formula; symmetry; functional; net spin moment [μ_B/atom]
Nb2InC MAX phase; P63/mmc; DFT-LDA; 0.0
hexagonal C1 Ge1 Ta1 V1; P63mc; GGA-PBE; 0.0
NaCl-type ThGe; -; r2SCAN meta-GGA; 0.0
tetragonal Cl6 K2 Th1; I4/m; r²SCAN+rVV10; 0.0
cubic As3 Os3 Si4; Im-3m; r²SCAN+rVV10; 0.0
Li2PdH2; I4/mmm; r2SCAN meta-GGA; 0.0
tetragonal Mn2 Pd1 Rh1 Te2; P-4m2; r2SCAN meta-GGA; 1.5
monoclinic Al4 Cu8 Gd2 Ni5; C2/m; r2SCAN meta-GGA; 0.8